formula & symmetry & case & experiment & functional & remark & result \\
\hline
B2 CsCl & - & - & density = 3.99 g/cm³ (CsCl structure, 295 K), a = 4.123 Å & DFT (PBE) & - & density 3.752 g/cc; ⟨d_NN⟩ 3.644 Å; unit-cell edge length a 4.208 Å; average Cl-site bond length (8 nearest neighbors) 3.644 Å \\
SrMnSi & P4/nmm & - & - & DFT (PBEsol) & - & density 4.078 g/cc; ⟨d_NN⟩ 2.616 Å; unit-cell edge length a 3.931 Å; cell length c 8.991 Å; average Sr-site bond length (8 nearest neighbors) 3.277 Å \\
AgBiCl4 & C2/m & - & - & PBE+D3(BJ) & - & density 4.592 g/cc; ⟨d_NN⟩ 2.725 Å; unit-cell edge length a 11.82 Å; b 4.035 Å; cell length c 7.048 Å; β (conventional cell) 99.30 deg \\
BeCd3S2Se2 & P3m1 & - & - & DFT (PBEsol) & - & density 4.993 g/cc; ⟨d_NN⟩ 2.405 Å; unit-cell edge length a 4.028 Å; cell length c 13.45 Å; average Be-site bond length (4 nearest neighbors) 2.328 Å \\
ReMo3O12 & Pm & - & - & rVV10 & - & density 5.440 g/cc; ⟨d_NN⟩ 1.803 Å; unit-cell edge length a 3.806 Å; b 3.766 Å; cell length c 14.19 Å; β (conventional cell) 90.65 deg \\
CaPdCdGa2 & P4/nmm & - & - & DFT (PBEsol) & - & density 6.572 g/cc; ⟨d_NN⟩ 2.678 Å; unit-cell edge length a 4.276 Å; cell length c 11.01 Å; average Ca-site bond length (17 nearest neighbors) 3.405 Å \\
ThSbS & P4/nmm & - & - & r2SCAN meta-GGA & - & density 8.464 g/cc; ⟨d_NN⟩ 2.899 Å; unit-cell edge length a 4.200 Å; cell length c 8.585 Å; average S-site bond length (5 nearest neighbors) 2.999 Å \\
Sr2HfPbO6 & Pmm2 & - & - & DFT (PBEsol) & - & density 7.529 g/cc; ⟨d_NN⟩ 2.166 Å; unit-cell edge length a 4.139 Å; b 8.308 Å; cell length c 4.214 Å; average Pb-site bond length (6 nearest neighbors) 2.115 Å \\
H4FeMnO4 & P2/m & - & - & rVV10 & not the ground state & density 3.386 g/cc; ⟨d_NN⟩ 1.218 Å; unit-cell edge length a 4.584 Å; b 3.318 Å; cell length c 5.766 Å; β (conventional cell) 90.00 deg \\
SnCdO2 & P4mm & - & - & rev-vdW-DF2 & - & density 5.810 g/cc; ⟨d_NN⟩ 2.227 Å; unit-cell edge length a 4.006 Å; cell length c 14.05 Å; average Cd-site bond length (4 nearest neighbors) 2.216 Å \\
InGaPSb & R3m & - & - & DFT (PBE) & - & density 4.974 g/cc; ⟨d_NN⟩ 2.512 Å; unit-cell edge length a 4.303 Å; cell length c 21.06 Å; average P-site bond length (4 nearest neighbors) 2.561 Å \\
ZrAlFe4 & Pmma & spins alternating (110) planes & - & DFT (PBEsol) & - & density 7.567 g/cc; ⟨d_NN⟩ 2.417 Å \\